DFT results

Crystal  Space group  Case  Method  Remark  Result
wet-chemical step in which aqueous HF₂⁻ breaks the Si-Br bond on post-halogen-etch silicon (modeled as the cluster Si(SiH₃)₃-Br)  -  6 further explicit waters, etchant at 1 mol/L, associative path  PBE0-D3(BJ)/SMD//B3LYP-D4  this method missed its lab check  Gibbs energy of the reactant complex relative to the separated reactants (25 °C) 27.9 kJ/mol; Gibbs energy of the first transition state relative to the separated reactants (Si-F forms, 25 °C) 31.1 kJ/mol; Gibbs energy of the intermediate relative to the separated reactants (adduct, 25 °C) -5.9 kJ/mol; Gibbs energy of the product complex relative to the separated reactants (25 °C) -6.1 kJ/mol
excess W atom in non-crystalline Si₂N₂O  -  charge 0, mean over cells' lowest sites  PBEsol on r²SCAN geometries  not checked against measurements; a learned potential made the glass; the guest binds to a flaw of the glass in some cells  solution energy (against bulk W) 3.75 eV; solution energy (against a free W atom) -5.39 eV
fluorinated hexagonal (wurtzite) ZnO(101̄0) with a surface F density of 11.9 nm⁻²  -  F atom (bonded to Mo, and to 2 Zn of the surface) of intact adsorbed MoF6, coverage 0.75 per nm²  HSE06 ΔSCF on r²SCAN+rVV10 geometries  not checked against measurements; the surface is metastable, as it has a lower form; partly dissociated, with a bond stretched by over 18%; at best metastable, as a reacted form is lower; a bond of the surface opens  core-level F 1s binding-energy shift (relative to F bonded to Mo in gaseous MoF6) -0.85 eV
a-InGaZnO (In:Ga:Zn = 1:3:6)  -  O atom (bonded to 2 Ga and 1 Zn at 1.84 to 1.95 Å) (the lower in coupling of 2 such), defect-free, quenched sample 8  r²SCAN with semicore states  such values missed their lab check; a learned potential made the glass  quadrupole coupling C_Q of ¹⁷O 4.06 MHz
hydroxylated hexagonal La₂O₃(0001) with a surface OH concentration of 10.0 × 10¹⁴ cm⁻²  -  Br atom (bonded to 2 La of the surface; accepting 2 H bonds from O) of reacted HBr (split into Br (on La) and H (on O)), coverage 0.83 per nm²  r²SCAN ΔSCF on r²SCAN+rVV10 geometries  not checked against measurements; one of several forms of this termination; the surface is metastable, as it has a lower form; other products may be lower  initial-state part of the Br 3d5/2 shift (relative to Br bonded to H in gaseous HBr) -2.93 eV
As dangling bond (backed by two Ga) with added OH near the interface of Al2O3 on As-terminated GaAs(001)  -  0.7 Å into the GaAs from interface 1, the upper As-terminated (001) face of GaAs against Al2O3  r²SCAN  one site in one model; the passivant doesn't stay bonded at the defect; the defect moves or rebonds away from this site; this method missed its lab check  O-H bond length (charge state 0) 0.962 Å; harmonic O-H stretch wavenumber (charge state 0) 3765 cm-1; anharmonic O-H stretch wavenumber (charge state 0) 3567 cm-1; harmonic O-D stretch wavenumber (charge state 0) 2741 cm-1; anharmonic O-D stretch wavenumber (charge state 0) 2636 cm-1
anatase (TiO₂)  -  pair made of yttrium at the titanium position and aluminum at the titanium position (Y_Ti–Al_Ti), charge -2, atom: O with 1 Ti at 1.82 Å, 1 Al at 1.85 Å and 1 Y at 2.10 Å, 1.9 Å from the defect  r²SCAN  -  Bader charge of O (ground state) -1.31 e; change in the Bader charge of O (from the perfect crystal) -0.15 e
zircon (ZrSiO₄)  -  interstitial calcium (Caᵢ), in the lowest form on its migration path  HSE06  not checked against measurements  relaxation volume (charge +2, Fermi level at the valence band top) 17.2 Å³; relaxation volume (charge +2, Fermi level at the conduction band bottom) 26.0 Å³
reaction Al(C₂H₅)₃F* → Al(C₂H₅)₃* + F* on Al-terminated D023-ZrAl₃(110)  -  -  r²SCAN+rVV10//rev-vdW-DF2  the same calculation in rev-vdW-DF2 missed its lab check; further bonds break past the saddle  activation barrier from the adsorbed reactant 1.05 eV
amorphous Ga-Zn oxide (Ga:Zn = 1:1)  -  Ga atom (bonded to 4 O; 2.98 Å from the defect) at an O vacancy (charge +2; the missing O was bonded to 2 Ga and 1 Zn; nearest metals Zn at 1.8 Å, Ga at 2.0 Å, Ga at 2.4 Å, Ga at 3.0 Å and Zn at 3.2 Å)  HSE06 on r²SCAN geometries  such values missed their lab check; a learned potential made the glass  quadrupole coupling C_Q of ⁷¹Ga 17.5 MHz
tungsten-doped cubic SrTiO₃ (space group Pm-3m), 3.7% Ti-site substitution, 6.2×10²⁰ cm⁻³  -  periodic array of neutral dopants, at the undoped r2SCAN lattice, no spin-orbit coupling  LAK on r²SCAN geometries  not checked against measurements  number of free electrons per dopant 2
lone Rh adatom on stepped Zn(0001) at the B step (triangular microfacet)  -  -  r²SCAN+rVV10  this method missed its lab check on barriers; probably depends on the cell's size  hopping barrier on the upper terrace 1.087 eV
cubic InP  F4̄3m, No. 216  P vacancy at the P core of the 90° Shockley partial, Burgers vector 1/6⟨112⟩, line along ⟨110⟩, glide plane (111), core structure: glide set, with the double-period reconstruction, one defect per 16.7 Å of line  r²SCAN  this method missed its lab check in Si; includes the potential of a charged line, which depends on the cell; a neighbour fills the vacancy at the core or in the bulk  binding energy to the dislocation (positive if they attract, Fermi level at mid-gap, charge -1 at the core and +1 in the bulk) 1.60 eV; binding energy to the dislocation (positive if they attract, charge -1) 2.08 eV
corundum (Al₂O₃)  -  rhenium at the aluminum position (Re_Al), net spin 2 μB at charge 0 and 1 μB at charge -1  DD-r²SCAN  -  transition level above valence band (0/-1) 7.17 eV; transition level below conduction band (0/-1) 2.98 eV
elementary step HCOOH* → COOH* + H* on the Rh(111) surface precovered by 2.5 Me-amd nm⁻²  -  1.57 nm² cell, Me-amd: N,N'-dimethylacetamidinate  optB88-vdW//rev-vdW-DF2  not checked against measurements  reaction energy (each species adsorbed separately) -0.61 eV
reactant complex of the gas-phase ligand exchange MoO2(acac)2 + Al(CH3)3 → MoO2(acac)(CH3) + Al(acac)(CH3)2  -  singlet; acac: acetylacetonate  PBE0-D3(BJ)//ωB97X-D3(BJ) (ωB97X-V for some structures)  not checked against measurements  enthalpy at 298 K relative to the separated reactants -104.6 kJ/mol